{"formula": "YGa6", "sg": "P4/nbm", "case": "neutral Y-on-Ga antisite (5-fold site), gallium-rich, 28 atoms/cell", "xc": "HSE06 hybrid DFT", "remark": "doubtful: it includes the strain energy of another functional's geometry", "defect formation enthalpy ΔH_f [eV]": 4.1}
{"formula": "Hf5Mo5Ge6", "sg": "P321", "case": "neutral Mo vacancy (14-fold site), 32-atom cell, from the pure elements", "xc": "r2SCAN+SOC", "remark": "doubtful: it includes the strain energy of another functional's geometry", "defect formation enthalpy ΔH_f [eV]": 0.6}
{"formula": "A15 Nb3Au", "case": "neutral Au-site vacancy, gold-rich, 32 atoms/cell", "xc": "PET-OMat-S (machine-learned potential)", "defect formation enthalpy ΔH_f [eV]": 3.4}
{"formula": "Cs2TaF2Br4", "sg": "C2/m", "case": "neutral F-site vacancy, vs. pure elements, 36 atoms/cell", "xc": "vdW-DF2", "remark": "doubtful: it includes the strain energy of another functional's geometry", "defect formation enthalpy ΔH_f [eV]": 6.1}
{"formula": "Cs2Li2HfSe4", "sg": "C222", "case": "neutral Li-on-Hf antisite, vs. pure elements, 36 atoms/cell", "xc": "r2SCAN meta-GGA", "defect formation enthalpy ΔH_f [eV]": 5.6}
{"formula": "MgScPd4Ga2", "sg": "R-3m", "case": "neutral Sc-site vacancy, vs. pure elements, 32 atoms/cell", "xc": "DFT (PBEsol)", "defect formation enthalpy ΔH_f [eV]": 2.7}
{"formula": "PbCd3Se2Te2", "sg": "Pm", "case": "neutral Te-on-Cd antisite (site 3 of 3), vs. pure elements, 32 atoms/cell", "xc": "r2SCAN meta-GGA", "defect formation enthalpy ΔH_f [eV]": 2.2}
{"formula": "Ba4La3YTe8", "sg": "R-3m", "case": "neutral La interstitial, vs. pure elements, 32 atoms/cell", "xc": "PET-MAD-S 1.6 (machine-learned potential)", "defect formation enthalpy ΔH_f [eV]": 2.9}